| formula | symmetry | method | lowest optical phonon at the zone centre (negative if imaginary) [cm⁻¹] |
|---|---|---|---|
| NbSe2Br2 | P-1 | rVV10 | 57.93 |